First-principles data

ZnC2N2S2 in C2/m, monoclinic
functional: evGW0@r2SCAN
calculated band gap: 5.82 eV